Relaxed structures from a DFT study of these cases:
- a Si vacancy with added 3 H near the interface of Si4O5N2 on Si(001)
- a Si vacancy near the interface of Si4O5N2 on Si(001)

They can include metastable forms and reference structures, such as a clean host or a free molecule. Learned potentials proposed many of the starting structures, and made any amorphous part.

A periodic cell (H9N22O54Si153, charge +2, net moment 1 μB), relaxed in r2SCAN:
238
Lattice="11.5491 0 0 0 11.5491 0 -0.5436 -0.5228 28.8671" pbc="T T T"
O 10.908 7.301 0.169
O 0.392 11.344 0.31
O 3.307 11.325 0.344
Si 10.294 11.422 0.482
Si 2.195 3.546 0.625
Si 9.293 3.851 0.577
O 5.158 6.017 0.595
Si 4.58 7.529 0.645
Si 4.952 11.259 0.615
Si 5.206 3.278 0.808
Si 9.458 7.446 0.995
Si 2.276 7.578 0.999
Si 1.841 11.346 1.117
Si 9.556 1.789 1.811
O 5.561 8.073 1.831
Si 5.473 5.229 2.037
Si 1.785 5.515 2.012
Si 9.538 9.578 1.952
Si 5.495 1.46 2.14
Si 1.829 1.829 2.233
Si 9.363 5.521 2.236
Si 5.535 9.656 2.295
Si 1.81 9.402 2.376
Si 7.589 1.713 3.265
Si 11.346 1.853 3.406
Si 11.397 5.547 3.413
Si 7.383 5.598 3.423
Si 7.615 9.65 3.393
Si 3.639 5.539 3.49
Si 11.325 9.455 3.499
Si 3.696 1.714 3.618
Si 3.676 9.554 3.732
Si 7.496 3.643 4.735
Si 7.495 7.605 4.702
Si 7.584 -0.073 4.822
Si 11.357 7.489 4.797
Si 11.36 11.438 4.782
Si 3.695 3.675 4.912
Si 11.375 3.7 4.855
Si 3.697 7.492 4.863
Si 3.642 11.432 5.046
Si 9.407 7.521 6.122
Si 1.743 3.672 6.228
Si 5.642 3.66 6.207
Si 9.415 3.692 6.157
Si 1.733 7.524 6.171
Si 5.637 7.543 6.173
Si 1.665 11.425 6.245
Si 5.658 11.414 6.217
Si 9.475 11.433 6.194
Si 5.643 5.615 7.541
Si 9.42 5.621 7.53
Si 1.716 9.46 7.523
Si 5.616 9.464 7.541
Si 9.449 9.46 7.499
Si 1.727 1.771 7.602
Si 5.622 1.756 7.583
Si 9.456 1.787 7.564
Si 1.746 5.618 7.566
Si 3.68 1.744 8.911
Si 7.534 1.752 8.926
Si 11.368 1.768 8.945
Si 3.698 5.625 8.905
Si 7.532 5.62 8.936
Si 11.356 5.625 8.912
Si 3.652 9.478 8.862
Si 7.539 9.458 8.894
Si 11.361 9.468 8.889
Si 3.686 3.669 10.248
Si 3.664 7.582 10.249
Si -0.163 -0.177 10.289
Si 3.669 -0.18 10.264
Si 7.534 -0.18 10.275
Si -0.171 3.687 10.274
Si 7.512 3.674 10.261
Si -0.168 7.573 10.264
Si 7.528 7.559 10.283
Si 5.59 -0.179 11.62
Si 9.456 -0.185 11.64
Si 9.437 3.624 11.587
Si 1.772 3.655 11.619
Si 5.593 3.687 11.627
Si 5.576 7.638 11.621
Si 9.47 7.583 11.623
Si 1.773 -0.191 11.665
Si 1.752 7.549 11.65
Si 9.476 5.578 12.826
Si 5.504 5.68 12.886
Si 1.753 1.742 13.024
Si 5.598 1.732 12.972
Si 9.428 1.726 13.003
Si 1.749 5.574 12.959
Si 1.824 9.454 13.071
Si 5.641 9.53 13.086
Si 9.455 9.485 13.054
Si 7.517 5.765 14.032
Si -0.216 5.411 14.238
Si -0.199 1.655 14.373
Si 7.493 1.713 14.368
Si 3.704 1.78 14.368
Si 3.639 5.68 14.365
Si -0.142 9.406 14.372
Si 3.749 9.481 14.502
Si 7.572 9.624 14.506
Si 7.34 3.848 15.272
Si -0.167 7.347 15.483
Si 7.57 7.543 15.571
Si 3.701 3.733 15.717
Si -0.193 -0.253 15.801
Si 3.747 -0.082 15.813
Si 11.208 3.536 15.772
Si 3.876 7.529 15.859
Si 7.63 -0.013 16.051
H 1.034 7.14 16.312
Si 9.048 3.858 16.766
Si 5.668 4.443 16.82
Si 9.495 7.08 16.775
H 2.765 7.528 16.834
Si 5.855 6.797 16.938
H 1.72 1.709 16.988
Si 1.728 3.383 16.958
Si 1.743 0.061 17.052
Si 5.59 -0.02 17.312
N 9.299 5.427 17.418
Si 9.683 -0.032 17.483
O 8.317 2.75 17.79
O 5.351 10.122 18.178
H 0.12 8.015 18.251
O 1.06 8.288 18.253
N 5.662 1.357 18.436
O 6.074 3.961 18.364
N 9.839 7.643 18.423
O 10.274 1.128 18.521
O 1.969 3.65 18.538
O 6.321 6.969 18.5
O 9.475 10.237 18.458
Si 6.919 2.595 18.627
Si 9.721 5.997 18.957
O 3.325 8.723 19.443
Si 9.386 8.95 19.439
Si 1.851 0.001 19.463
O 11.155 5.442 19.45
Si 4.4 9.944 19.51
N 3.572 -0.072 19.597
Si 1.722 8.503 19.711
Si 4.561 1.335 19.811
Si 7.148 7.045 19.897
Si 10.853 1.362 20.044
N 1.04 1.525 19.981
N 7.803 8.653 20.011
O 7.426 2.306 20.122
Si 1.94 3.055 20.076
N 8.505 5.921 20.125
N 1.219 10.117 20.233
N 3.501 2.537 20.59
O 1.338 7.155 20.625
O 7.536 -0.319 20.795
Si 0.459 5.74 20.806
O 10.387 9.074 20.76
O 5.383 9.664 20.762
O 10.546 0.053 20.929
O 10.148 2.561 20.876
H 6.14 6.812 20.93
O 1.37 4.348 20.954
Si 6.986 9.728 21.055
Si 7.065 1.172 21.25
Si -0.148 10.275 21.259
N 5.383 1.163 21.358
Si 9.028 5.653 21.743
N 10.767 5.887 22.025
H 2.916 0.53 22.093
Si 3.899 1.618 22.097
O 8.631 4.166 22.243
Si 9.269 2.685 22.268
O 8.03 1.641 22.456
O 8.1 6.712 22.541
O 7.28 9.268 22.59
O 0.41 10.453 22.77
Si 7.219 7.816 23.317
O 5.634 7.419 23.367
O 10.216 2.434 23.543
O 3.962 2.054 23.662
Si 10.975 6.177 23.722
H 1.251 4.718 23.759
O 10.821 7.76 24.077
Si 0.984 10.934 24.236
H 7.073 4.392 24.325
N 0.869 5.471 24.318
O 3.222 8.105 24.343
O 2.509 -0.051 24.37
O 9.65 5.551 24.443
Si 4.7 7.514 24.687
O 0.083 0.612 24.762
Si 3.581 1.044 24.926
N 7.838 7.756 24.914
Si 10.467 1.702 24.963
N 7.111 4.96 25.16
N 0.879 9.507 25.162
Si 8.389 6.091 25.311
O 4.909 0.268 25.43
O 4.593 6.03 25.373
Si 10.906 8.772 25.35
O 9.789 9.934 25.417
O 9.175 0.941 25.575
Si 2.199 8.52 25.554
N 5.38 8.619 25.821
O 10.904 2.853 25.994
Si 1.355 5.567 25.974
Si 7.062 8.834 26.031
N 7.27 10.555 26.021
O 3.027 1.959 26.14
Si 5.734 5.151 26.157
O 1.81 7.096 26.227
Si 8.894 11.032 26.223
O 2.482 4.485 26.406
Si 5.936 -0.08 26.652
O 10.867 7.938 26.731
O 2.966 9.395 26.666
N 5.102 3.676 26.787
N 8.872 6.156 26.939
Si 3.408 3.296 27.005
N 0.014 5.282 27.024
Si 4.461 9.102 27.171
O 6.496 1.298 27.3
Si -0.403 3.651 27.364
O 6.29 6.034 27.414
Si 10.457 6.529 27.428
O 7.457 8.384 27.55
O 9.234 11.036 27.819
Si 6.093 2.757 27.909
Si 7.624 6.796 27.937
N 5.107 10.539 27.888
O 0.733 2.83 28.165
O 4.379 7.891 28.223
O 9.932 3.649 28.404
O 7.454 3.444 28.452
H 1.208 7.312 28.517
N 3.198 2.982 28.728

A periodic cell (H9N22O54Si153, charge +2, net moment 1 μB), relaxed in r2SCAN:
238
Lattice="11.5491 0 0 0 11.5491 0 -0.5436 -0.5228 28.8671" pbc="T T T"
O 10.91 7.291 0.155
O 0.398 11.348 0.318
O 3.311 11.329 0.349
Si 10.3 11.417 0.485
Si 2.198 3.552 0.633
Si 9.295 3.847 0.566
O 5.163 6.021 0.601
Si 4.586 7.534 0.649
Si 4.957 11.261 0.613
Si 5.204 3.281 0.806
Si 9.464 7.444 0.984
Si 2.282 7.586 1.002
Si 1.848 11.353 1.123
Si 9.562 1.79 1.808
O 5.564 8.079 1.838
Si 5.481 5.231 2.039
Si 1.796 5.524 2.019
Si 9.548 9.574 1.952
Si 5.502 1.465 2.14
Si 1.839 1.836 2.241
Si 9.375 5.52 2.227
Si 5.544 9.662 2.299
Si 1.823 9.409 2.385
Si 7.597 1.721 3.264
Si 11.353 1.862 3.405
Si 7.396 5.604 3.42
Si 11.405 5.557 3.413
Si 7.626 9.657 3.395
Si 3.651 5.548 3.497
Si 11.334 9.464 3.502
Si 3.708 1.723 3.623
Si 3.689 9.568 3.742
Si 7.508 3.652 4.735
Si 7.507 7.612 4.702
Si 7.596 -0.062 4.823
Si 11.368 7.498 4.8
Si 11.372 11.45 4.782
Si 3.709 3.684 4.919
Si 11.387 3.709 4.855
Si 3.711 7.503 4.87
Si 3.66 11.448 5.059
Si 9.419 7.537 6.124
Si 1.676 -0.107 6.249
Si 9.488 -0.098 6.193
Si 1.754 3.685 6.229
Si 5.659 3.673 6.213
Si 9.428 3.706 6.156
Si 1.744 7.538 6.174
Si 5.653 7.558 6.179
Si 5.678 11.435 6.23
Si 5.66 5.628 7.547
Si 9.437 5.635 7.529
Si 1.729 9.477 7.525
Si 5.633 9.482 7.548
Si 9.463 9.48 7.498
Si 1.739 1.788 7.609
Si 5.647 1.779 7.605
Si 9.475 1.805 7.565
Si 1.761 5.632 7.568
Si 3.694 1.764 8.917
Si 7.571 1.782 8.95
Si 3.712 5.638 8.908
Si 7.553 5.637 8.938
Si 11.369 5.641 8.913
Si 3.665 9.499 8.863
Si 7.559 9.488 8.898
Si 11.373 9.492 8.89
Si 11.379 1.79 8.953
Si 3.684 7.599 10.244
Si -0.153 -0.155 10.296
Si 3.678 -0.161 10.269
Si 7.548 -0.155 10.294
Si -0.151 3.71 10.286
Si 3.702 3.687 10.257
Si 7.551 3.71 10.293
Si -0.149 7.595 10.257
Si 7.551 7.581 10.272
Si 5.595 -0.14 11.628
Si 1.786 3.664 11.631
Si 5.615 3.698 11.628
Si 9.482 3.667 11.638
Si 1.767 7.569 11.641
Si 9.492 7.615 11.619
Si 5.605 7.665 11.603
Si 1.78 -0.158 11.67
Si 9.475 -0.143 11.66
Si 1.8 5.6 12.948
Si 5.548 5.704 12.85
Si 9.519 5.655 12.883
Si 5.574 1.762 13
Si 9.442 1.759 13.041
Si 1.752 1.76 13.05
Si 1.854 9.472 13.053
Si 9.447 9.496 13.058
Si 5.658 9.553 13.066
Si 7.53 5.78 14.051
Si -0.114 5.385 14.313
Si 3.706 5.686 14.325
Si -0.194 1.67 14.415
Si 7.482 1.727 14.373
Si 3.682 1.813 14.417
Si -0.106 9.475 14.372
Si 3.776 9.516 14.479
Si 7.57 9.649 14.515
Si 7.313 3.859 15.28
Si 11.168 7.402 15.355
Si 7.484 7.565 15.574
Si 3.62 3.791 15.73
Si -0.191 -0.238 15.833
Si 3.724 -0.081 15.812
Si 3.808 7.552 15.796
Si 11.248 3.519 15.852
Si 7.617 0.002 16.063
H 2.558 7.548 16.598
Si 9.032 3.841 16.754
Si 5.613 4.437 16.807
Si 9.398 7.073 16.808
H 1.709 1.628 17.027
Si 5.763 6.79 16.959
Si 1.74 0.13 17.058
Si 1.681 4.126 17.056
H 1.5 5.601 17.194
Si 5.563 -0.028 17.304
N 9.251 5.422 17.408
Si 9.661 -0.052 17.494
O 8.286 2.743 17.782
H 0.056 7.953 18.222
O 1.011 8.173 18.163
O 5.334 10.101 18.156
O 6.039 3.948 18.347
N 5.635 1.336 18.438
N 9.811 7.617 18.428
O 9.45 10.201 18.45
O 10.235 1.099 18.541
O 2.022 3.549 18.544
O 6.273 6.957 18.506
Si 6.885 2.584 18.622
Si 9.687 5.963 18.956
Si 1.822 -0.05 19.418
O 11.11 5.38 19.437
O 3.29 8.682 19.358
Si 9.358 8.928 19.448
Si 4.366 9.906 19.475
N 3.546 -0.115 19.598
Si 1.685 8.443 19.621
Si 4.531 1.294 19.815
Si 7.112 7.02 19.899
N 1.019 1.466 20
N 7.774 8.625 20.005
Si 10.841 1.317 20.059
O 7.393 2.296 20.117
Si 1.923 2.997 20.064
N 8.47 5.895 20.12
N 1.177 10.044 20.163
N 3.478 2.489 20.609
O 1.31 7.102 20.558
O 5.347 9.61 20.731
O 7.504 -0.346 20.769
Si 0.437 5.689 20.782
O 10.359 9.029 20.765
O 10.529 -0.001 20.933
O 10.13 2.518 20.886
O 1.334 4.297 20.943
H 6.111 6.782 20.937
Si 6.947 9.706 21.037
Si 7.041 1.147 21.237
Si -0.149 10.223 21.236
N 5.364 1.118 21.36
Si 9.007 5.629 21.738
N 10.749 5.864 22.009
H 2.914 0.474 22.111
Si 3.881 1.575 22.101
O 8.608 4.143 22.234
Si 9.243 2.659 22.265
O 8.009 1.608 22.445
O 8.085 6.696 22.536
O 7.246 9.252 22.575
O 0.449 10.404 22.735
Si 7.203 7.803 23.308
O 5.621 7.398 23.367
O 10.179 2.433 23.554
O 3.945 2.032 23.663
H 1.257 4.725 23.736
Si 10.964 6.164 23.704
O 10.808 7.749 24.058
Si 0.986 10.905 24.208
H 7.058 4.387 24.319
N 0.86 5.462 24.304
O 3.215 8.097 24.343
O 2.505 -0.075 24.386
O 9.641 5.541 24.434
O 0.065 0.582 24.701
Si 4.691 7.505 24.687
Si 3.574 1.027 24.929
N 7.829 7.748 24.904
Si 10.469 1.682 24.952
N 7.101 4.954 25.155
N 0.87 9.489 25.152
Si 8.381 6.084 25.301
Si 10.898 8.755 25.335
O 4.908 0.258 25.43
O 4.583 6.025 25.381
O 9.781 9.918 25.415
O 9.185 0.929 25.594
Si 2.19 8.507 25.555
N 5.373 8.615 25.817
O 10.95 2.815 25.985
Si 1.348 5.552 25.959
Si 7.056 8.827 26.023
N 7.27 10.549 26.021
O 3.027 1.939 26.149
Si 5.727 5.145 26.155
O 1.807 7.078 26.224
Si 8.896 11.018 26.227
O 2.472 4.467 26.392
Si 5.936 -0.084 26.649
O 10.865 7.917 26.713
O 2.956 9.378 26.672
N 5.097 3.668 26.785
N 8.865 6.146 26.93
Si 3.403 3.286 27
N 0.008 5.263 27.011
Si 4.455 9.099 27.168
O 6.495 1.292 27.302
Si -0.4 3.631 27.352
O 6.286 6.026 27.414
Si 10.452 6.512 27.414
O 7.454 8.376 27.542
O 9.236 11.013 27.823
Si 6.087 2.753 27.906
Si 7.621 6.789 27.929
N 5.104 10.536 27.885
O 0.726 2.827 28.184
O 4.388 7.893 28.227
O 9.915 3.624 28.367
O 7.441 3.444 28.463
H 1.205 7.319 28.523
N 3.196 2.987 28.729

A periodic cell (H9N22O54Si153, charge +2, net moment 1 μB), relaxed in r2SCAN:
238
Lattice="11.5491 0 0 0 11.5491 0 -0.5436 -0.5228 28.8671" pbc="T T T"
O 10.911 7.303 0.168
O 0.4 11.345 0.292
O 3.31 11.322 0.319
Si 10.306 11.419 0.487
Si 2.199 3.551 0.641
Si 9.298 3.85 0.584
O 5.162 6.021 0.587
Si 4.578 7.529 0.648
Si 4.951 11.25 0.624
Si 5.209 3.283 0.824
Si 9.465 7.447 1.005
Si 2.276 7.583 1.005
Si 1.85 11.346 1.111
Si 9.562 1.786 1.806
O 5.554 8.067 1.839
Si 5.475 5.234 2.034
Si 1.788 5.519 2.006
Si 9.549 9.582 1.951
Si 5.49 1.454 2.131
Si 1.838 1.821 2.222
Si 9.367 5.52 2.237
Si 5.534 9.658 2.283
Si 1.82 9.417 2.369
Si 7.586 1.714 3.258
Si 11.354 1.852 3.403
Si 7.382 5.605 3.421
Si 11.403 5.553 3.416
Si 7.617 9.65 3.383
Si 3.643 5.553 3.491
Si 11.338 9.449 3.5
Si 3.698 1.718 3.621
Si 3.688 9.56 3.733
Si 7.495 3.643 4.726
Si 7.495 7.609 4.699
Si 7.583 -0.071 4.813
Si 11.378 3.698 4.847
Si 11.355 7.492 4.797
Si 11.364 11.44 4.773
Si 3.697 3.681 4.903
Si 3.695 7.504 4.86
Si 3.643 11.442 5.045
Si 9.414 3.694 6.15
Si 9.408 7.522 6.121
Si 1.745 3.676 6.224
Si 5.641 3.666 6.204
Si 1.734 7.525 6.172
Si 5.636 7.547 6.172
Si 1.667 11.426 6.244
Si 5.66 11.418 6.217
Si 9.478 11.432 6.183
Si 5.647 5.619 7.54
Si 9.418 5.622 7.527
Si 1.71 9.463 7.522
Si 5.616 9.467 7.541
Si 9.447 9.462 7.495
Si 1.723 1.775 7.599
Si 5.625 1.764 7.584
Si 9.455 1.786 7.554
Si 1.744 5.621 7.564
Si 3.678 1.747 8.908
Si 7.541 1.757 8.928
Si 11.362 1.772 8.943
Si 3.697 5.625 8.902
Si 7.534 5.621 8.937
Si 11.353 5.625 8.91
Si 3.648 9.483 8.859
Si 7.542 9.461 8.893
Si 11.358 9.471 8.888
Si 3.688 3.671 10.248
Si 3.662 7.584 10.245
Si -0.179 -0.172 10.288
Si 3.658 -0.178 10.263
Si 7.524 -0.179 10.276
Si -0.176 3.691 10.276
Si 7.529 3.68 10.268
Si -0.173 7.576 10.262
Si 7.533 7.561 10.285
Si 5.577 -0.183 11.62
Si 9.443 -0.172 11.643
Si 9.449 3.646 11.614
Si 1.768 3.652 11.614
Si 5.603 3.673 11.615
Si 1.748 7.551 11.644
Si 5.577 7.638 11.613
Si 9.475 7.589 11.632
Si 1.758 -0.184 11.66
Si 1.766 5.574 12.95
Si 9.512 5.606 12.871
Si 5.54 5.668 12.856
Si 1.742 1.746 13.027
Si 5.592 1.725 12.972
Si 9.419 1.736 13.012
Si 1.801 9.457 13.061
Si 5.621 9.523 13.089
Si 9.433 9.493 13.054
Si 7.528 5.771 14.044
Si -0.154 5.433 14.299
Si 3.679 5.639 14.316
Si -0.21 1.67 14.377
Si 7.483 1.717 14.372
Si 3.697 1.766 14.362
Si -0.16 9.432 14.374
Si 3.715 9.478 14.496
Si 7.553 9.635 14.509
Si 7.317 3.853 15.278
Si -0.211 7.395 15.495
Si 7.474 7.559 15.583
Si 3.69 3.717 15.711
Si -0.209 -0.236 15.808
Si 3.739 -0.092 15.815
Si 11.203 3.54 15.797
Si 3.824 7.487 15.799
Si 7.616 -0.009 16.057
H 2.58 7.298 16.61
Si 9.423 7.052 16.711
Si 9.025 3.85 16.762
Si 5.639 4.427 16.83
Si 1.734 0.066 17.042
H 1.723 1.709 16.998
Si 1.725 3.381 16.964
Si 5.774 6.777 16.966
Si 5.581 -0.024 17.312
N 9.261 5.44 17.425
Si 9.666 -0.029 17.486
H 1.481 7.787 17.578
O 8.307 2.755 17.803
O 1.018 8.319 18.246
O 5.353 10.117 18.188
H 10.914 7.876 18.31
N 5.648 1.35 18.441
O 6.06 3.955 18.377
N 9.899 7.66 18.445
O 10.255 1.122 18.535
O 1.977 3.648 18.545
O 6.28 6.961 18.519
O 9.477 10.226 18.468
Si 6.904 2.588 18.633
Si 9.713 5.949 18.962
Si 1.84 -0.003 19.44
O 11.16 5.441 19.435
O 3.335 8.703 19.443
Si 9.346 8.995 19.497
Si 4.399 9.943 19.512
N 3.558 -0.085 19.602
Si 1.736 8.503 19.716
Si 4.552 1.325 19.819
Si 7.112 7.026 19.911
N 1.034 1.516 19.977
N 7.774 8.64 20.006
Si 10.847 1.359 20.05
O 7.418 2.297 20.123
Si 1.941 3.043 20.078
N 8.502 5.935 20.118
N 1.189 10.094 20.194
N 3.497 2.525 20.598
O 1.336 7.144 20.587
O 7.53 -0.33 20.788
Si 0.457 5.727 20.811
O 10.367 9.077 20.788
O 5.367 9.655 20.773
O 10.546 0.046 20.933
O 10.148 2.559 20.883
O 1.362 4.338 20.951
H 6.119 6.785 20.951
Si 6.966 9.726 21.069
Si 7.06 1.165 21.253
Si -0.142 10.276 21.271
N 5.378 1.146 21.36
Si 9.027 5.662 21.755
N 10.767 5.894 22.017
H 2.915 0.517 22.097
Si 3.897 1.605 22.111
O 8.621 4.169 22.219
Si 9.263 2.688 22.275
O 8.029 1.635 22.453
O 8.091 6.734 22.514
O 7.281 9.269 22.59
O 0.453 10.452 22.756
Si 7.215 7.819 23.331
O 5.633 7.423 23.364
O 10.204 2.453 23.552
O 3.965 2.053 23.665
Si 10.977 6.182 23.729
H 1.158 4.634 23.807
O 10.834 7.765 24.071
Si 0.998 10.939 24.244
H 7.075 4.38 24.333
N 0.867 5.463 24.311
O 3.228 8.107 24.334
O 2.519 -0.045 24.376
O 9.631 5.559 24.41
O 0.081 0.619 24.726
Si 4.702 7.514 24.694
Si 3.59 1.048 24.944
N 7.844 7.757 24.914
Si 10.47 1.707 24.97
N 7.109 4.963 25.156
N 0.883 9.51 25.157
Si 8.387 6.089 25.319
O 4.921 0.273 25.429
O 4.597 6.028 25.369
Si 10.91 8.775 25.354
O 9.794 9.938 25.409
O 9.182 0.939 25.575
Si 2.205 8.521 25.55
N 5.385 8.618 25.821
O 10.925 2.854 25.992
Si 1.357 5.562 25.975
Si 7.064 8.836 26.039
N 7.275 10.556 26.018
O 3.029 1.964 26.145
Si 5.733 5.148 26.163
O 1.805 7.094 26.204
Si 8.899 11.031 26.231
O 2.485 4.482 26.396
Si 5.941 -0.078 26.663
O 10.87 7.933 26.724
O 2.974 9.393 26.658
N 5.105 3.675 26.791
N 8.88 6.155 26.936
Si 3.41 3.3 27.023
N 0.017 5.279 27.022
Si 4.465 9.103 27.178
O 6.5 1.301 27.302
Si -0.395 3.647 27.375
O 6.299 6.041 27.406
Si 10.463 6.527 27.433
O 7.469 8.382 27.549
O 9.238 11.03 27.819
Si 6.094 2.758 27.925
Si 7.632 6.794 27.945
N 5.114 10.537 27.887
O 0.742 2.831 28.17
O 4.382 7.885 28.218
O 9.929 3.646 28.395
O 7.459 3.448 28.453
H 1.212 7.314 28.519
N 3.201 2.991 28.733

A periodic cell (H9N22O54Si153, charge +2, net moment 1 μB), relaxed in r2SCAN:
238
Lattice="11.5491 0 0 0 11.5491 0 -0.5436 -0.5228 28.8671" pbc="T T T"
O 10.909 7.296 0.168
O 0.391 11.346 0.312
O 3.307 11.329 0.344
Si 10.293 11.42 0.481
Si 2.2 3.547 0.625
Si 9.295 3.85 0.576
O 5.16 6.017 0.598
Si 4.581 7.529 0.646
Si 4.952 11.257 0.611
Si 5.211 3.278 0.807
Si 9.459 7.443 0.99
Si 2.276 7.582 0.995
Si 1.842 11.349 1.116
Si 9.553 1.788 1.808
O 5.554 8.074 1.839
Si 9.536 9.577 1.948
Si 5.474 5.23 2.039
Si 1.784 5.52 2.009
Si 5.494 1.46 2.14
Si 1.828 1.833 2.233
Si 9.362 5.522 2.235
Si 5.531 9.659 2.297
Si 1.81 9.405 2.375
Si 7.587 1.717 3.263
Si 11.343 1.858 3.402
Si 7.383 5.603 3.423
Si 11.395 5.553 3.411
Si 7.614 9.655 3.391
Si 3.636 5.545 3.488
Si 11.323 9.461 3.497
Si 3.694 1.72 3.615
Si 3.673 9.561 3.733
Si 7.49 3.648 4.732
Si 7.491 7.612 4.701
Si 7.58 -0.067 4.819
Si 11.352 7.496 4.796
Si 11.355 11.446 4.777
Si 3.688 3.682 4.909
Si 11.369 3.705 4.852
Si 3.692 7.499 4.862
Si 3.637 11.441 5.046
Si 9.402 7.532 6.121
Si 1.657 -0.113 6.242
Si 9.471 -0.105 6.189
Si 1.736 3.681 6.224
Si 5.635 3.67 6.201
Si 9.408 3.7 6.154
Si 1.727 7.534 6.169
Si 5.632 7.554 6.171
Si 5.653 11.427 6.213
Si 5.635 5.624 7.536
Si 9.414 5.63 7.526
Si 1.706 9.473 7.52
Si 5.609 9.479 7.537
Si 9.442 9.475 7.495
Si 1.715 1.783 7.6
Si 5.611 1.771 7.579
Si 9.448 1.796 7.563
Si 1.737 5.628 7.563
Si 3.669 1.759 8.905
Si 7.521 1.768 8.923
Si 11.357 1.785 8.945
Si 3.69 5.634 8.9
Si 7.523 5.629 8.928
Si 11.347 5.635 8.91
Si 3.643 9.497 8.854
Si 7.531 9.483 8.889
Si 11.351 9.486 8.887
Si 3.673 3.681 10.246
Si 3.649 7.598 10.233
Si -0.183 -0.158 10.289
Si 3.649 -0.163 10.26
Si 7.512 -0.158 10.28
Si -0.178 3.703 10.28
Si 7.516 3.688 10.262
Si -0.183 7.588 10.254
Si 7.523 7.575 10.261
Si 5.558 -0.147 11.629
Si 9.432 -0.14 11.638
Si 9.434 3.644 11.602
Si 1.765 3.664 11.627
Si 5.588 3.677 11.612
Si 1.74 7.568 11.635
Si 9.452 7.602 11.614
Si 5.568 7.661 11.592
Si 1.755 -0.155 11.661
Si 9.497 5.609 12.833
Si 5.546 5.694 12.824
Si 1.743 5.602 12.944
Si 1.737 1.76 13.046
Si 5.567 1.753 13.004
Si 9.434 1.754 13.031
Si 1.773 9.476 13.043
Si 9.411 9.516 13.018
Si 5.629 9.532 13.075
Si 7.52 5.761 14.024
Si -0.205 5.421 14.265
Si 3.677 5.656 14.307
Si -0.207 9.461 14.335
Si -0.198 1.681 14.419
Si 7.482 1.724 14.374
Si 3.674 1.805 14.413
Si 3.691 9.557 14.485
Si 7.547 9.648 14.506
Si 7.335 3.858 15.286
Si -0.16 7.415 15.429
Si 7.541 7.553 15.541
Si 3.628 3.775 15.737
Si 4.024 7.548 15.658
Si -0.185 -0.25 15.806
Si 3.719 -0.063 15.849
Si -0.279 3.559 15.822
Si 7.627 -0.004 16.063
H 1.127 7.404 16.172
Si 9.072 3.858 16.753
Si 5.628 4.409 16.81
Si 9.503 7.089 16.786
H 1.671 1.619 17.048
Si 5.831 6.747 16.976
Si 1.722 0.122 17.079
Si 1.704 4.129 17.068
H 1.623 5.603 17.243
Si 5.587 -0.033 17.316
N 9.308 5.437 17.405
Si 9.697 -0.041 17.488
O 8.315 2.762 17.781
H 0.211 7.952 18.223
O 1.158 8.182 18.242
O 5.362 10.098 18.171
N 5.668 1.337 18.442
O 6.054 3.941 18.353
N 9.862 7.633 18.424
O 10.268 1.114 18.535
O 2.036 3.523 18.547
O 6.358 6.971 18.493
O 9.494 10.217 18.453
Si 6.92 2.586 18.624
Si 9.737 5.984 18.953
Si 1.854 -0.051 19.448
O 11.162 5.414 19.449
Si 9.413 8.939 19.444
O 3.367 8.676 19.463
Si 4.418 9.92 19.512
N 3.582 -0.107 19.603
Si 1.762 8.447 19.719
Si 4.563 1.305 19.82
Si 7.174 7.04 19.906
N 1.049 1.464 20.022
N 7.827 8.643 20.012
Si 10.868 1.322 20.057
O 7.429 2.304 20.119
Si 1.949 2.994 20.075
N 8.519 5.908 20.12
N 1.236 10.053 20.23
N 3.507 2.493 20.616
O 1.364 7.103 20.638
O 7.562 -0.327 20.784
Si 0.475 5.695 20.808
O 10.403 9.034 20.77
O 5.411 9.649 20.759
O 10.55 0 20.922
O 10.159 2.523 20.886
H 6.148 6.803 20.919
O 1.364 4.295 20.954
Si 7.01 9.724 21.053
Si 7.077 1.161 21.244
Si -0.124 10.235 21.259
N 5.4 1.131 21.363
Si 9.04 5.635 21.741
N 10.777 5.865 22.024
H 2.959 0.466 22.116
Si 3.914 1.578 22.106
O 8.639 4.149 22.235
Si 9.277 2.667 22.267
O 8.036 1.626 22.456
O 8.107 6.697 22.535
O 7.302 9.259 22.588
O 0.43 10.434 22.77
Si 7.231 7.807 23.312
O 5.644 7.416 23.364
O 10.216 2.43 23.552
O 3.968 2.036 23.668
Si 10.983 6.164 23.718
H 1.263 4.711 23.757
O 10.827 7.748 24.074
Si 0.991 10.922 24.236
H 7.079 4.38 24.324
N 0.875 5.458 24.319
O 3.228 8.097 24.343
O 2.513 -0.065 24.389
O 9.656 5.54 24.442
Si 4.707 7.508 24.682
O 0.084 0.598 24.759
Si 3.586 1.034 24.932
N 7.846 7.745 24.911
Si 10.473 1.692 24.964
N 7.116 4.952 25.157
N 0.882 9.495 25.165
Si 8.395 6.081 25.309
Si 10.911 8.76 25.347
O 4.915 0.259 25.436
O 4.6 6.023 25.367
O 9.793 9.922 25.417
O 9.18 0.932 25.579
Si 2.204 8.511 25.555
N 5.387 8.611 25.819
O 10.911 2.839 26
Si 1.36 5.558 25.973
Si 7.068 8.825 26.026
N 7.276 10.546 26.02
O 3.034 1.949 26.147
Si 5.738 5.144 26.152
O 1.817 7.086 26.229
Si 8.9 11.022 26.221
O 2.487 4.478 26.408
Si 5.943 -0.087 26.654
O 10.869 7.927 26.729
O 2.972 9.384 26.669
N 5.107 3.669 26.786
N 8.876 6.144 26.939
Si 3.413 3.289 27.005
N 0.019 5.274 27.025
Si 4.468 9.095 27.169
O 6.502 1.29 27.307
Si -0.399 3.643 27.364
O 6.293 6.027 27.411
Si 10.46 6.52 27.426
O 7.464 8.376 27.546
O 9.235 11.027 27.818
Si 6.098 2.752 27.906
Si 7.627 6.788 27.932
N 5.112 10.532 27.889
O 0.739 2.824 28.167
O 4.391 7.888 28.226
O 7.459 3.443 28.448
O 9.94 3.645 28.409
H 1.206 7.32 28.515
N 3.203 2.983 28.731
